1. PdCu5Au6 (Cmmm): r2SCAN ω_p 6.94 eV, rms band velocity at the Fermi level 9.77 ×10⁵ m/s, ρλ 10.5 ×10⁻¹⁶ Ω m², lowest plasma frequency ω_p 6.92 eV, Drude plasma energy (maximum over directions) 6.98 eV, ρλ along the most favorable axis 10.1 ×10⁻¹⁶ Ω m²
2. InGaF₆ (P3̄1c, #163): r2SCAN m_e* 0.50 m₀
3. NiRhTeO₆ (P4₂nm, #102): r2SCAN+U number of electrons in occupied 3d states per Ni atom 8.1, VBM-referenced center of mass of the occupied Ni 3d partial DOS -3.04 eV, number of electrons in occupied 4d states per Rh atom 6.9, VBM-referenced center of mass of the occupied Rh 4d partial DOS -3.38 eV, number of electrons in occupied 5s states per Te atom 0.8, VBM-referenced center of mass of the occupied Te 5s partial DOS -10.78 eV
4. C10H18MnN2O8 (P21/c): r2SCAN+rVV10 elastic constant C46 0.1 GPa
5. La₂MnNi₉ (P4/mmm, #123): r2SCAN average QTAIM atomic volume of La 17.8 Å^3, average QTAIM atomic volume of Mn 10.6 Å^3, average QTAIM atomic volume of Ni 13.3 Å^3
6. Zn2FeIrO6 (P21/c): r2SCAN+U Ir–O nearest-neighbor distance 1.92 Å, Fe–O nearest-neighbor distance 1.95 Å, Zn–O nearest-neighbor distance 1.99 Å
7. La₃CuGa₃Ge₂ (P6̄2m, #189): r2SCAN absorptive part of the interband relative permittivity at 0.5 eV 24, absorptive part of the interband relative permittivity at 0.75 eV 31, absorptive part of the interband relative permittivity at 1 eV 50, absorptive part of the interband relative permittivity at 1.25 eV 36, absorptive part of the interband relative permittivity at 1.5 eV 27, absorptive part of the interband relative permittivity at 2 eV 35
8. LaCF (C2/m): r2SCAN reflectance (λ = 450 nm) 19 %, reflectance (λ = 550 nm) 32 %, reflectance (λ = 633 nm) 36 %, reflectance (λ = 650 nm) 37 %